Computed values

HSE06+SOC run on NaZnZr₂F₁₁ (#12), mobile electrons (remark: The electrons are so heavy that they may hop rather than move in bands, which the calculation assumes) finished: Seebeck coefficient at 300 K (doping 1e+18 per cm³) = -783 μV/K, Seebeck coefficient at 300 K (doping 1e+19 per cm³) = -584 μV/K, Seebeck coefficient at 300 K (doping 1e+20 per cm³) = -385 μV/K, Seebeck coefficient at 300 K (doping 1e+21 per cm³) = -182 μV/K
r²SCAN+SOC run on Li3BP2O8 (P-1), holes (remark: The holes are so heavy that they may hop rather than move in bands, which the calculation assumes) finished: Seebeck coefficient at 300 K (doping 1e+18 per cm³) = 742 μV/K, Seebeck coefficient at 300 K (doping 1e+19 per cm³) = 544 μV/K, Seebeck coefficient at 300 K (doping 1e+20 per cm³) = 346 μV/K, Seebeck coefficient at 300 K (doping 1e+21 per cm³) = 152 μV/K
HSE06+SOC run on SrBiO3 (R3), electrons finished: Seebeck coefficient at 300 K (doping 1e+18 per cm³) = -733 μV/K, Seebeck coefficient at 300 K (doping 1e+19 per cm³) = -535 μV/K, Seebeck coefficient at 300 K (doping 1e+20 per cm³) = -337 μV/K, Seebeck coefficient at 300 K (doping 1e+21 per cm³) = -149 μV/K
HSE06+SOC run on bazirite (BaZrSi₃O₉), p-type carriers finished: Seebeck coefficient at 300 K (doping 1e+18 per cm³) = 699 μV/K, Seebeck coefficient at 300 K (doping 1e+19 per cm³) = 501 μV/K, Seebeck coefficient at 300 K (doping 1e+20 per cm³) = 302 μV/K, Seebeck coefficient at 300 K (doping 1e+21 per cm³) = 110 μV/K
r²SCAN+SOC run on Sr₆ZrO₈ (#225), mobile electrons finished: Seebeck coefficient at 300 K (doping 1e+18 per cm³) = -493 μV/K, Seebeck coefficient at 300 K (doping 1e+19 per cm³) = -307 μV/K, Seebeck coefficient at 300 K (doping 1e+20 per cm³) = -167 μV/K, Seebeck coefficient at 300 K (doping 1e+21 per cm³) = -55 μV/K
r²SCAN+SOC run on Ag3Co(CN)6 (P-31m), holes finished: Seebeck coefficient at 300 K (doping 1e+18 per cm³) = 623 μV/K, Seebeck coefficient at 300 K (doping 1e+19 per cm³) = 426 μV/K, Seebeck coefficient at 300 K (doping 1e+20 per cm³) = 245 μV/K, Seebeck coefficient at 300 K (doping 1e+21 per cm³) = 106 μV/K
r²SCAN+SOC run on Cs₂Zn₃S₄ (#72), p-type carriers finished: Seebeck coefficient at 300 K (doping 1e+18 per cm³) = 607 μV/K, Seebeck coefficient at 300 K (doping 1e+19 per cm³) = 411 μV/K, Seebeck coefficient at 300 K (doping 1e+20 per cm³) = 230 μV/K, Seebeck coefficient at 300 K (doping 1e+21 per cm³) = 99 μV/K
HSE06+SOC run on BaSrBiSbO₆ (#146), p-type carriers finished: Seebeck coefficient at 300 K (doping 1e+18 per cm³) = 635 μV/K, Seebeck coefficient at 300 K (doping 1e+19 per cm³) = 438 μV/K, Seebeck coefficient at 300 K (doping 1e+20 per cm³) = 245 μV/K, Seebeck coefficient at 300 K (doping 1e+21 per cm³) = 78 μV/K